First-principles data

When the nearest metal to an H on metal at interstitial H (charge -1) in In₂O₃ with an amorphous structure is calculated with r2SCAN ΔSCF (remark: not checked against measurements; a learned potential made the glass; some sites aren't minima in HSE06; some sites include a lasting rearrangement of the glass; most sites probably have a lower form), the scatter (1σ) of the core-level In 3d binding-energy shift (over 28 sites where that is In) is 0.21 eV. When the nearest metal to an H on metal at an O vacancy holding one H (charge +1) in amorphous In-Ga oxide (In:Ga = 2:1) is calculated with LAK ΔSCF on r2SCAN geometries (remark: not checked against measurements; a learned potential made the glass; some sites include a lasting rearrangement of the glass), the scatter (1σ) of the core-level In 3d binding-energy shift (over 10 sites where that is In) is 0.25 eV. When the nearest metal to an H on metal at an O vacancy holding two H (charge +2) in non-crystalline In-Zn oxide of metal composition In:Zn = 5:1 is calculated with r2SCAN ΔSCF (remark: not checked against measurements; a learned potential made the glass; some sites include a lasting rearrangement of the glass), the scatter (1σ) of the core-level In 3d binding-energy shift (over 4 sites where that is In) is 0.21 eV. We ran HSE06 ΔSCF on r2SCAN geometries on a metal with a share of the trapped electrons at an O vacancy holding one H (charge -1; with two electrons trapped on metals) in non-crystalline In-Zn oxide of metal composition In:Zn = 1:1 (remark: not checked against measurements; a learned potential made the glass; most sites may ionize in a larger cell; some sites aren't minima in HSE06; most sites are probably less stable than at charge +1) and found that its scatter (1σ) of the core-level In 3d binding-energy shift (over 20 sites where that is In) is 0.29 eV. When a metal with a share of the trapped electrons at interstitial H (charge -1; with two electrons trapped on metals) in a-InGaZnO₄ model prepared by cooling at 270 K/ps is calculated with LAK ΔSCF on r2SCAN geometries (remark: not checked against measurements; a learned potential made the glass; some sites may ionize in a larger cell; some sites aren't minima in HSE06; some sites include a lasting rearrangement of the glass; most sites are probably less stable than at charge +1), the scatter (1σ) of the core-level In 3d binding-energy shift (over 38 sites where that is In) is 0.26 eV. We ran LAK ΔSCF on r2SCAN geometries on the metal atom (of those within 4 Å) whose 1s level changes most at an O vacancy (charge +2) in non-crystalline In-Ga oxide of metal composition In:Ga = 1:1 (remark: not checked against measurements; a learned potential made the glass; some sites aren't minima in HSE06; some sites include a lasting rearrangement of the glass) and found that its scatter (1σ) of the core-level In 3d binding-energy shift (over 27 sites where that is In) is 0.37 eV.